3C-SiC (space group F-43m), -2% uniaxial strain along [001] by PBEsol -> hole mass (harmonic mean over directions) 0.489 m_e, energy relative to the unstrained cell 4.293 meV/atom, uniaxial stress, positive in tension -6.085 GPa [measured: unstrained SiC (3C, F-43m): hole mass = 0.45 m_e]